Simulation summary

DFT-r2SCAN predicts that Sr2Br2ClI in P3m1 (remark: doubtful: the cell and its end members may not have kept one structure) has a ΔH$_{mix}$ relative to Sr$_2$Br$_3$I (P-6m2) and Sr$_2$Cl$_3$I (P-6m2) of 8.546 meV atom⁻¹.